Computed values

crystal & symmetry & system & theory & remark & result \\
\hline
Mn2MoO5 & I41/amd & - & r2SCAN meta-GGA & - & magnetization M 0.00 Bohr magnetons per atom \\
CrGe & P213 & - & r2SCAN meta-GGA & - & E_form 0.06 eV/atom \\
Hf2Mo3Ge4 & P21/c & - & DFT (PBE) & - & mass per unit volume 10.34 g/cm3; decomposition energy (negative if stable) 23 meV/atom; E_coh per atom 5.57 eV/atom; DOS at the Fermi level 0.69 per eV per atom \\
shandite-type Ni3Tl2S2 & - & - & r2SCAN+rVV10 & - & E_form -0.36 eV/atom \\
Li3NbSe4 & P-43m & - & DFT (PBE) & - & mass per unit volume 2.85 g/cm3; decomposition energy (negative if stable) 12 meV/atom; E_coh per atom 3.82 eV/atom \\
Sr3TeO6 & R-3 & - & DFT (PBE) & - & mass per unit volume 5.22 g/cm3; decomposition energy (negative if stable) 13 meV/atom; E_coh per atom 4.89 eV/atom \\
Nowotny–Juza LiZnP & - & - & r2SCAN+rVV10 & - & mass per unit volume 3.73 g/cm3; decomposition energy (negative if stable) -132 meV/atom; E_coh per atom 2.93 eV/atom \\
YOsP & Pnma & - & r2SCAN meta-GGA & - & shear modulus 99 GPa; Young's modulus of elasticity 246 GPa \\
Na5EuO4 & P-42m & - & r2SCAN meta-GGA & the magnetic order is undecided & maximum atomic magnetic moment μ_max 5.97 μB; saturation magnetisation μ_0M_s 0.45 T; energy of the lowest non-ferromagnetic order relative to the ferromagnetic state 0.0 meV per magnetic atom \\
KCr4O8 & I4/m & double counting: following, kelvin: 600 & PBEsol+DMFT at 600 K, paramagnetic & - & energy gap from paramagnetic DMFT 0.0 eV; largest long-lived local moment along one axis in paramagnetic DMFT 2.2 μB; highest DMFT-calculated instantaneous local moment along the quantization axis 2.52 μB \\
ScGaCl2F4 & P1 & no spin & r2SCAN+U & - & compression modulus 49 GPa \\
AgCrSe2 & P63mc & - & BEEF-vdW & - & E_form -0.39 eV/atom \\
Y2Cu5Be12 & Cm & - & DFT (PBE) & - & volume per atom 11.2 Å³ per atom \\
TaMnNi2 & I-4m2 & - & r2SCAN with spin-orbit coupling in second variation & - & r2SCAN magnetic anisotropy constant K 4.53 MJ/m³; magnetic anisotropy energy (MAE) per magnetic atom calculated with the r²SCAN functional 1.466 meV; μ_orb of the most magnetic atom (r2SCAN) -0.026 μB \\
In2AlHTe3S & Cm & - & r2SCAN meta-GGA & - & E_form -0.46 eV/atom \\
GdAu2 & Fddd & - & r2SCAN meta-GGA & - & E_form -0.74 eV/atom \\